Simulation summary

Task: estimate the binary-encounter-Bethe (BEB) theory on Hartree-Fock orbitals with an ωB97M-V threshold result for gaseous [GaF3]2 (name: gallium trifluoride dimer) (remark: not checked against measurements; its ionization threshold is unsure).
Answer: σ_ion (total, electron impact, 15 eV) 0.00890 Å², σ_ion (total, electron impact, 20 eV) 0.662 Å², σ_ion (total, electron impact, 30 eV) 3.48 Å², σ_ion (total, electron impact, 50 eV) 6.99 Å², σ_ion (total, electron impact, 70 eV) 8.76 Å² and σ_ion (total, electron impact, 100 eV) 9.79 Å²

Q: What does binary-encounter-Bethe (BEB) theory on Hartree-Fock orbitals with an ωB97M-V threshold give for gaseous CHF2CN (name: difluoroacetonitrile) (remark: not checked against measurements)?
A: The σ_ion (total, electron impact, 15 eV) is 0.165 Å², the σ_ion (total, electron impact, 20 eV) is 0.967 Å², the σ_ion (total, electron impact, 30 eV) is 2.89 Å², the σ_ion (total, electron impact, 50 eV) is 5.10 Å², the σ_ion (total, electron impact, 70 eV) is 5.99 Å² and the σ_ion (total, electron impact, 100 eV) is 6.34 Å².

Task: estimate the binary-encounter-Bethe (BEB) theory on Hartree-Fock orbitals with an ωB97M-V threshold result for gaseous InHF2 (name: difluorohydridoindium) (remark: not checked against measurements).
Answer: σ_ion (total, electron impact, 15 eV) 0.157 Å², σ_ion (total, electron impact, 20 eV) 1.04 Å², σ_ion (total, electron impact, 30 eV) 2.68 Å², σ_ion (total, electron impact, 50 eV) 4.64 Å², σ_ion (total, electron impact, 70 eV) 5.47 Å² and σ_ion (total, electron impact, 100 eV) 5.84 Å²

Q: What does binary-encounter-Bethe (BEB) theory on Hartree-Fock orbitals with an ωB97M-V threshold give for gaseous WF5(OH) (name: pentafluoro(hydroxo)tungsten) (remark: not checked against measurements; Hartree-Fock's electronic state may differ from DFT's)?
A: The σ_ion (total, electron impact, 15 eV) is 0.0453 Å², the σ_ion (total, electron impact, 20 eV) is 0.584 Å², the σ_ion (total, electron impact, 30 eV) is 3.35 Å², the σ_ion (total, electron impact, 50 eV) is 6.71 Å², the σ_ion (total, electron impact, 70 eV) is 8.29 Å² and the σ_ion (total, electron impact, 100 eV) is 9.18 Å².

Q: What does binary-encounter-Bethe (BEB) theory on Hartree-Fock orbitals with an ωB97M-V threshold give for gaseous BrF5 (name: bromine pentafluoride) (remark: not checked against measurements)?
A: The σ_ion (total, electron impact, 15 eV) is 0.0581 Å², the σ_ion (total, electron impact, 20 eV) is 0.434 Å², the σ_ion (total, electron impact, 30 eV) is 2.53 Å², the σ_ion (total, electron impact, 50 eV) is 5.28 Å², the σ_ion (total, electron impact, 70 eV) is 6.61 Å² and the σ_ion (total, electron impact, 100 eV) is 7.34 Å².

Task: estimate the binary-encounter-Bethe (BEB) theory on Hartree-Fock orbitals with an ωB97M-V threshold result for gaseous ClO3F (name: fluorotrioxochlorine) (remark: not checked against measurements).
Answer: σ_ion (total, electron impact, 15 eV) 0.0763 Å², σ_ion (total, electron impact, 20 eV) 0.647 Å², σ_ion (total, electron impact, 30 eV) 2.50 Å², σ_ion (total, electron impact, 50 eV) 4.82 Å², σ_ion (total, electron impact, 70 eV) 5.86 Å² and σ_ion (total, electron impact, 100 eV) 6.37 Å²

Q: What does binary-encounter-Bethe (BEB) theory on Hartree-Fock orbitals with an ωB97M-V threshold give for gaseous AlHFCl (name: chlorofluorohydridoaluminium) (remark: not checked against measurements)?
A: The σ_ion (total, electron impact, 15 eV) is 0.557 Å², the σ_ion (total, electron impact, 20 eV) is 2.10 Å², the σ_ion (total, electron impact, 30 eV) is 4.40 Å², the σ_ion (total, electron impact, 50 eV) is 6.27 Å², the σ_ion (total, electron impact, 70 eV) is 6.71 Å² and the σ_ion (total, electron impact, 100 eV) is 6.57 Å².

Q: What does binary-encounter-Bethe (BEB) theory on Hartree-Fock orbitals with an ωB97M-V threshold give for gaseous SO3 (name: sulfur trioxide) (remark: not checked against measurements)?
A: The σ_ion (total, electron impact, 15 eV) is 0.0884 Å², the σ_ion (total, electron impact, 20 eV) is 0.733 Å², the σ_ion (total, electron impact, 30 eV) is 2.55 Å², the σ_ion (total, electron impact, 50 eV) is 4.54 Å², the σ_ion (total, electron impact, 70 eV) is 5.36 Å² and the σ_ion (total, electron impact, 100 eV) is 5.68 Å².